* half-Heusler TiNiGe in F-43m, (1 1 0) slab, 7.9 Å film: MACE-MPA-0 (machine-learned potential) γ_surf 1.82 J/m^2
* tetragonal Sc5CN4 in I4/m, (0 0 1) slab, 9.0 Å film: HISS (remark: doubtful: it includes the strain energy of another functional's geometry) γ_surf 1.47 J/m^2
* HfNiGe in F-43m, (110) surface, 10.2 Å film: vdW-DF3-opt2 (remark: doubtful: it includes the strain energy of another functional's geometry) γ_surf 2.42 J/m^2
* hexagonal Ti2CSb in P6_3/mmc, (10-10) slab, 8.3 Å film: GGA-PBEsol γ_surf 2.41 J/m^2
* rhombohedral AuBi2Sb in R-3m, (10-10) slab, 5.0 Å film: DFT-LDA (remark: doubtful: it includes the strain energy of another functional's geometry) γ_surf 0.44 J/m^2
* TiMo2 in I4/mmm, (110) surface, 4.4 Å film: GGA-PBEsol γ_surf 2.80 J/m^2
* hexagonal RbK2Bi in P-6m2, (11-20) slab, 9.3 Å film: GGA-PBEsol γ_surf 0.26 J/m^2
* orthorhombic Hf3CoGe2 in Pnma, (1 0 0) slab, 15.8 Å film: HSE (remark: doubtful: it includes the strain energy of another functional's geometry) γ_surf 1.87 J/m^2
* Pt8Ge in I4/mmm, (001) surface, 7.9 Å film: SCAN+rVV10 (remark: doubtful: it includes the strain energy of another functional's geometry) γ_surf 2.14 J/m^2
* tetragonal FeCu8 in I4/mmm, (0 0 1) slab, 5.3 Å film: EAM (force field) (remark: not the ground state) γ_surf 1.55 J/m^2
* tetragonal ThAsS in P4/nmm, (1 0 0) slab, 6.0 Å film: r²SCAN γ_surf 1.11 J/m^2
* rhombohedral Co3NiAl3 in R3m, (11-20) slab, 5.3 Å film: GGA-PBEsol γ_surf 1.93 J/m^2